Calculated properties

Within PBEsol, BaAg2S2 in I4/mmm is found to have an electron effective mass of 0.18 electron masses.

Within r²SCAN, TiSiC2 in P3m1 (remark: doubtful) is found to have an electron effective mass of 0.30 electron masses.

GaAlP2 in P-4m2 was studied in AM05 (remark: doubtful), where its electron effective mass equals 0.34 electron masses.

Experimentally, unstrained BP (zincblende, F-43m) has an electron mass of 0.67 m_e (300 K). Within LDA, zinc-blende BP in F-43m (+1.6% uniaxial strain along [001]) is found to have an electron effective mass of 0.31 electron masses.